DFT results

Formula & Space group & Case & Functional & Remark & Substitution energy [eV] \\
\hline
ordered Al0.25Ga0.75P & No. 111 & arsenic-for-phosphorus substitution, doped at 1 in 16, biaxially strained by +2.4% in the (001) plane & PET-OMAD-S (machine-learned potential) & - & 0.2 \\
Cs2PdCl4 & No. 123 & indium-for-palladium substitution, site fraction 1/4 & r2SCAN & doubtful: it includes the strain energy of another functional's geometry & -0.4 \\
Mo3ReS8 & No. 25 & indium-for-molybdenum substitution (site 3 of 3), site fraction 1/6 & LDA & doubtful: it includes the strain energy of another functional's geometry & 5.4 \\
ordered BeHf0.25Ti0.75Si & No. 10 & yttrium-for-titanium substitution (site 3 of 3), site fraction 1/6 & PBE & doubtful: it includes the strain energy of another functional's geometry & 0.4 \\
SnSi5C6 & No. 156 & phosphorus-for-carbon substitution (site 6 of 6), site fraction 1/24 & LDA & doubtful: it includes the strain energy of another functional's geometry & 2.8 \\
WTaSe2Te2 & No. 156 & chlorine-for-selenium substitution (next to 3 W), site fraction 1/8 & r2SCAN & doubtful: it includes the strain energy of another functional's geometry & 0.7 \\
TaMoS2Se2 & No. 156 & bismuth-for-selenium substitution (next to 3 Mo), site fraction 1/8 & LDA & doubtful: it includes the strain energy of another functional's geometry & 1.9 \\
Ca2SnPCl3 & No. 123 & selenium-for-phosphorus substitution, site fraction 1/4 & r2SCAN & doubtful: it includes the strain energy of another functional's geometry & -0.9 \\